Computed values

compound & space group & case & theory & remark & result \\
\hline
diamond-cubic germanium & Fd-3m & (001) face, H-passivated thin film, t = 10.1 Å & HSE06 hybrid DFT & - & calculated band gap E_g 1.8 eV \\
LaSc₂RuO₆ & R3 & zirconium atom occupying a scandium lattice site (site 2 of 2), 12.5% Zr doping & DFT (PBEsol) & - & M_tot per cell 3 μ_B; largest single-site spin moment (m_max) 0.490 μ_B \\
niobium monoboride (NbB) & - & slab model of the (001) surface, roughly 8 angstroms thick & DFT-LDA & doubtful & DOS near E_F (about ±0.2 eV) 0.270 states/eV per atom \\
K₂GeAs₂ & C2/c & tin atom occupying an arsenic lattice site, 1 out of 12 & DFT (PBE) & - & a 9.797 Å; cell parameter along the b axis 13.62 Å; cell length c 6.716 Å; average distance from the dopant site to its 2 nearest neighbors 2.709 Å; relative change in volume per atom 2.127 % \\
zinc-blende aluminium arsenide & - & silicon atom occupying an arsenic lattice site, 1 out of 27 & r2SCAN+rVV10 & doubtful & M_tot per cell 0.249 μ_B; largest single-site spin moment (m_max) 0.031 μ_B \\
TaTi & Pm-3m & - & rev-vdW-DF2 & - & DOS near E_F (about ±0.2 eV) 2.057 states/eV per atom; mean carrier speed at the Fermi energy 3.628 10⁵ m/s \\
ordered Hg₀.₂₅Zn₀.₇₅Se & Cm & - & DFT (PBEsol) & - & volume 24 Å^3/atom \\
Nb₂VSn & Ama2 & (010) face, 11.0 Å slab & DFT (PBE) & - & avg. NN distance r_NN 2.595 Å; separation of the film's two opposite outermost atomic planes 10.89 Å; shortest interatomic distance d_min 2.369 Å \\
Ga₃AlN₂P₂ & Cmm2 & zinc atom occupying a gallium lattice site (site 2 of 2), 16.7% Zn doping & DFT (PBEsol) & doubtful & M_tot per cell 0.293 μ_B; largest single-site spin moment (m_max) 0.060 μ_B \\
Y₄CaCdSe₈ & F-43m & - & DFT-LDA & - & reciprocal of the direction-averaged inverse hole effective mass 0.477 m₀ \\
Sb₂O₂BrI & P4mm & isolated sheet, 1-layer slab & DFT-LDA & - & cleavage energy 0.2 J m-2 \\
Ti₄SiPd & P-6m2 & - & DFT (PBEsol) & - & calculated band gap E_g 0.0 eV \\